When aqueous [As(C2O4)2(OH)2]⁻ (octahedral, singlet, ligand bound by 4 carboxyl O; ligand, in any protonation state: oxalate) is calculated with ωB97M-V/SMD//B3LYP-D4 with no outer waters, the IAO charge on As is 2.12 e, the mean intrinsic atomic orbital charge per oxalate ligand is -1.15 e, the mean q_IAO per OH ligand is -0.41 e and the IAO charge on the most positive H is 0.425 e.